DFT results

PBEsol run on CaCu5-type LaNi₅ (P6/mmm), (0001) biaxial strain, ε = -0.5% finished: ε_zz (z normal to the (0001) plane) = 0.362 %